Simulation summary

Compound & Symmetry & System & Functional & Remark & Result \\
\hline
Cu2MgY2 & #127 & neutral antisite Mg on the Y sublattice (Mg_{Y}), cell size N_atoms = 30 & HISS & - & density of states within about 0.4 eV of the Fermi level 0.674 states/eV per atom \\
Co2NiSi5Ti & #156 & neutral antisite Ni on the Co sublattice (Ni_{Co}) (next to 5 Si and 3 Ti), cell size N_atoms = 36 & HSE12s & - & density of states within about 0.4 eV of the Fermi level 0.261 states/eV per atom \\
pyrite IrO2 & - & Cd-for-Ir substitution (Cd_{Ir}), sublattice concentration 1/16 & BLYP & doubtful: the average over energy may be far from the value at the Fermi level itself, and can even change the other way & density of states within about 0.4 eV of the Fermi level 0.615 states/eV per atom \\
Ca8Sb5Te & I-4 & Pb substituting for Sb (site 1 of 2), 1 in 10 & LDA & doubtful: the average over energy may be far from the value at the Fermi level itself, and can even change the other way & density of states within about 0.4 eV of the Fermi level 0.360 states/eV per atom \\
MgPtRhSc & #111 & - & PBEsol & - & density of states within about 0.4 eV of the Fermi level 0.357 states/eV per atom \\
NbRuIr2 & P4/mmm & - & SOGGA & - & density of states within about 0.4 eV of the Fermi level 0.697 states/eV per atom \\
Pt3S4Se4Ta & #156 & Br-for-S substitution (Br_{S}) (site 4 of 4), sublattice concentration 1/12 & MS1 & - & density of states within about 0.4 eV of the Fermi level 0.179 states/eV per atom \\
TiNb2Ru6Al3 & I4/mmm & neutral Ru-on-Nb antisite, 24-atom cell & r2SCAN & - & density of states within about 0.4 eV of the Fermi level 0.485 states/eV per atom \\
ordered Ba0.25Ca0.75Al2 & #8 & - & HISS & - & density of states within about 0.4 eV of the Fermi level 0.412 states/eV per atom \\
Ti5Si3O & P63/mcm & Zr substituting for Ti (8-fold site), 10% Zr & r2SCAN & - & density of states within about 0.4 eV of the Fermi level 0.519 states/eV per atom \\
N4Nb3Zr & #187 & neutral N monovacancy (V_{N}) (next to 6 Nb), cell size N_atoms = 32 & r2SCAN & - & density of states within about 0.4 eV of the Fermi level 0.357 states/eV per atom \\
CN4OZr6 & #5 & - & PBEsol & - & density of states within about 0.4 eV of the Fermi level 0.308 states/eV per atom; shear modulus (Hill average) 147.8 GPa; Young's modulus (Hill average) 369.9 GPa; highest zone-centre vibration of the computed cell 623.6 cm⁻¹; energy of mixing from Zr6C5O and Zr6N5O in the C2/m structure -21.46 meV/atom; Poisson's ratio (Hill average) 0.251 \\